Calculated properties

According to PBE, Zr₂SnGeO₈ (I4̄2m) (remark: doubtful: it includes the strain energy of another functional's geometry) has a ΔE_mix vs. I4̄2m Zr₃GeO₈ and I4̄2m Sn₃GeO₈ of 18.86 meV atom⁻¹.
At the PBEsol level, ZrSn₂GeO₈ (I4̄) (remark: doubtful: the cell and its end members may not have kept one structure) shows a ΔE_mix vs. I4̄2m Zr₃GeO₈ and I4̄2m Sn₃GeO₈ of 6.657 meV atom⁻¹.